{"compound": "Cl + Kr system (two neutral atoms in free space)", "system": "pair energy minus the sum of the isolated-atom energies, lowest state found", "method": "scalar-relativistic CCSD(T)", "remark": "not checked against measurements", "potential energy of interaction with the atoms 2.6 Å apart [eV]": 0.304, "potential energy of interaction with the atoms 2.8 Å apart [eV]": 0.124}
{"compound": "an isolated pair of neutral P and Ar atoms", "system": "lowest electronic state found, relative to the separate atoms", "method": "scalar-relativistic MP2", "remark": "not checked against measurements", "potential energy of interaction with the atoms 0.45 Å apart [eV]": 903.6, "potential energy of interaction with the atoms 0.5 Å apart [eV]": 674.1, "potential energy of interaction with the atoms 0.6 Å apart [eV]": 404.9, "potential energy of interaction with the atoms 0.7 Å apart [eV]": 264.3, "potential energy of interaction with the atoms 0.8 Å apart [eV]": 181.8, "potential energy of interaction with the atoms 0.9 Å apart [eV]": 124.9}
{"compound": "O + W system (two neutral atoms in free space)", "system": "pair energy minus the sum of the isolated-atom energies, lowest state found", "method": "scalar-relativistic ωB97M-V", "remark": "not checked against measurements", "potential energy of interaction with the atoms 0.5 Å apart [eV]": 866.0, "potential energy of interaction with the atoms 0.6 Å apart [eV]": 471.4, "potential energy of interaction with the atoms 0.7 Å apart [eV]": 260.4}
{"compound": "an isolated pair of neutral K and Co atoms", "system": "lowest electronic state found, relative to the separate atoms", "method": "scalar-relativistic Hartree-Fock", "remark": "not checked against measurements", "potential energy of interaction with the atoms 1.8 Å apart [eV]": 5.898, "potential energy of interaction with the atoms 2 Å apart [eV]": 4.156, "potential energy of interaction with the atoms 2.2 Å apart [eV]": 3.156, "potential energy of interaction with the atoms 2.4 Å apart [eV]": 2.120}
{"compound": "pair of neutral Mo atoms in vacuum", "system": "pair energy minus the sum of the isolated-atom energies, lowest state found", "method": "scalar-relativistic ωB97M-V", "remark": "not checked against measurements", "potential energy of interaction with the atoms 1.3 Å apart [eV]": 33.17, "potential energy of interaction with the atoms 1.4 Å apart [eV]": 17.11, "potential energy of interaction with the atoms 1.5 Å apart [eV]": 7.655, "potential energy of interaction with the atoms 1.6 Å apart [eV]": 2.391, "potential energy of interaction with the atoms 1.8 Å apart [eV]": -1.519, "potential energy of interaction with the atoms 2 Å apart [eV]": -2.140}
{"compound": "K + Mn system (two neutral atoms in free space)", "system": "pair energy minus the sum of the isolated-atom energies, lowest state found", "method": "scalar-relativistic PBE0", "remark": "not checked against measurements", "potential energy of interaction with the atoms 1.8 Å apart [eV]": 4.301, "potential energy of interaction with the atoms 2 Å apart [eV]": 2.643, "potential energy of interaction with the atoms 2.2 Å apart [eV]": 1.705, "potential energy of interaction with the atoms 2.4 Å apart [eV]": 1.110, "potential energy of interaction with the atoms 2.6 Å apart [eV]": 0.726, "potential energy of interaction with the atoms 2.8 Å apart [eV]": 0.458}
{"compound": "an isolated pair of neutral O and Ne atoms", "system": "lowest electronic state found, relative to the separate atoms", "method": "scalar-relativistic ωB97M-V", "remark": "not checked against measurements", "potential energy of interaction with the atoms 0.3 Å apart [eV]": 862.9, "potential energy of interaction with the atoms 0.35 Å apart [eV]": 600.6, "potential energy of interaction with the atoms 0.4 Å apart [eV]": 423.5, "potential energy of interaction with the atoms 0.45 Å apart [eV]": 302.6, "potential energy of interaction with the atoms 0.5 Å apart [eV]": 218.7, "potential energy of interaction with the atoms 0.6 Å apart [eV]": 118.1}
{"compound": "an isolated pair of neutral Ba and La atoms", "system": "lowest electronic state found, relative to the separate atoms", "method": "scalar-relativistic ωB97M-V", "remark": "not checked against measurements", "potential energy of interaction with the atoms 0.35 Å apart [eV]": 11019.3, "potential energy of interaction with the atoms 0.4 Å apart [eV]": 7591.5, "potential energy of interaction with the atoms 0.45 Å apart [eV]": 5409.7, "potential energy of interaction with the atoms 0.5 Å apart [eV]": 3834.1, "potential energy of interaction with the atoms 0.6 Å apart [eV]": 2094.4, "potential energy of interaction with the atoms 0.7 Å apart [eV]": 1271.4}
{"compound": "an isolated pair of neutral Ne and La atoms", "system": "lowest electronic state found, relative to the separate atoms", "method": "scalar-relativistic MP2", "remark": "not checked against measurements; less sure, as one determinant describes the pair poorly", "potential energy of interaction with the atoms 1.3 Å apart [eV]": 28.03}
{"compound": "Cr + Mn system (two neutral atoms in free space)", "system": "pair energy minus the sum of the isolated-atom energies, lowest state found", "method": "scalar-relativistic MP2", "remark": "not checked against measurements; far from CCSD(T), as second order isn't enough", "potential energy of interaction with the atoms 1 Å apart [eV]": 42.95, "potential energy of interaction with the atoms 1.1 Å apart [eV]": 17.42, "potential energy of interaction with the atoms 1.2 Å apart [eV]": 1.422, "potential energy of interaction with the atoms 1.5 Å apart [eV]": 5.180, "potential energy of interaction with the atoms 1.6 Å apart [eV]": -4.088}
{"compound": "Sc + Zr system (two neutral atoms in free space)", "system": "pair energy minus the sum of the isolated-atom energies, lowest state found", "method": "scalar-relativistic ωB97M-V", "remark": "not checked against measurements", "potential energy of interaction with the atoms 2 Å apart [eV]": -0.204, "potential energy of interaction with the atoms 2.2 Å apart [eV]": -0.642}
{"compound": "Cr + Hf system (two neutral atoms in free space)", "system": "pair energy minus the sum of the isolated-atom energies, lowest state found", "method": "scalar-relativistic MP2", "remark": "not checked against measurements; lacks spin-orbit coupling, which matters here; less sure, as one determinant describes the pair poorly; far from CCSD(T), as second order isn't enough", "potential energy of interaction with the atoms 1.5 Å apart [eV]": 2.365, "potential energy of interaction with the atoms 1.6 Å apart [eV]": -3.483, "potential energy of interaction with the atoms 1.8 Å apart [eV]": -1.773}
{"compound": "As + Kr system (two neutral atoms in free space)", "system": "pair energy minus the sum of the isolated-atom energies, lowest state found", "method": "scalar-relativistic MP2", "remark": "not checked against measurements", "potential energy of interaction with the atoms 0.6 Å apart [eV]": 1080.7, "potential energy of interaction with the atoms 0.7 Å apart [eV]": 601.0, "potential energy of interaction with the atoms 0.8 Å apart [eV]": 356.8, "potential energy of interaction with the atoms 0.9 Å apart [eV]": 225.4, "potential energy of interaction with the atoms 1 Å apart [eV]": 148.6, "potential energy of interaction with the atoms 1.1 Å apart [eV]": 100.2}
{"compound": "Mo + Ir system (two neutral atoms in free space)", "system": "pair energy minus the sum of the isolated-atom energies, lowest state found", "method": "scalar-relativistic LDA", "remark": "not checked against measurements; lacks spin-orbit coupling, which matters here", "potential energy of interaction with the atoms 1.8 Å apart [eV]": -4.293, "potential energy of interaction with the atoms 2 Å apart [eV]": -6.121}
{"compound": "an isolated pair of neutral O and Kr atoms", "system": "lowest electronic state found, relative to the separate atoms", "method": "scalar-relativistic PBE0", "remark": "not checked against measurements", "potential energy of interaction with the atoms 0.45 Å apart [eV]": 824.9, "potential energy of interaction with the atoms 0.5 Å apart [eV]": 612.2, "potential energy of interaction with the atoms 0.6 Å apart [eV]": 357.2, "potential energy of interaction with the atoms 0.7 Å apart [eV]": 214.3, "potential energy of interaction with the atoms 0.8 Å apart [eV]": 126.6, "potential energy of interaction with the atoms 0.9 Å apart [eV]": 73.69}
{"compound": "Tc + Cd system (two neutral atoms in free space)", "system": "pair energy minus the sum of the isolated-atom energies, lowest state found", "method": "scalar-relativistic r2SCAN", "remark": "not checked against measurements", "potential energy of interaction with the atoms 0.8 Å apart [eV]": 577.2, "potential energy of interaction with the atoms 0.9 Å apart [eV]": 348.3, "potential energy of interaction with the atoms 1 Å apart [eV]": 218.8}